Computed values

| compound | symmetry | method | remark | heat of formation [eV per atom] |
|---|---|---|---|---|
| In2ZrTi | P4mm | DFT-PBEsol | - | -0.08 |
| CaPb$_2$I$_6$ | C2/m, #12 | MS0 | doubtful: it includes the strain energy of another functional's geometry | -1.12 |
| Sr3Ag2Mg2P4 | P-3m1 | DFT-PBEsol | - | -0.88 |
| CaAuCuSi$_2$ | I-4m2, #119 | DFT-HSE06 | - | -0.43 |
| Ga$_5$Al$_3$P$_5$As$_3$ | P3m1, #156 | DFT-r2SCAN | - | -0.56 |
| Au$_2$AgIn | I4/mmm, #139 | AM05 | doubtful: it includes the strain energy of another functional's geometry | -0.14 |
| IrRhZnGa | F-43m, #216 | DFT-HSE06 | - | -0.68 |
| Pt$_7$Pd | Fm-3m, #225 | DFT (LDA) | - | -0.02 |
| Ca$_3$Pd$_2$Au | P4/mmm, #123 | rMS-RPBEl | doubtful: it includes the strain energy of another functional's geometry | -0.60 |
| Ge$_{11}$C$_5$ | P3m1, #156 | vdW-DF-cx | doubtful: it includes the strain energy of another functional's geometry | 1.04 |
| KCuS | Cmcm, #63 | DFT-r2SCAN | - | -0.86 |
| Sb3GaN4 | P3m1 | LAK | doubtful: it includes the strain energy of another functional's geometry | 0.45 |
| SrCd$_2$Ge$_2$ | I4/mmm, #139 | DFT-HSE06 | doubtful: it includes the strain energy of another functional's geometry | -0.32 |
| BaHfIrAl | F-43m, #216 | SCAN | - | 0.04 |
| Na$_2$LiCe$_3$S$_6$ | C2/m, #12 | DFT-HSE06 | - | -2.22 |
| PtCuZn | I4mm, #107 | r²SCAN-L | - | -0.29 |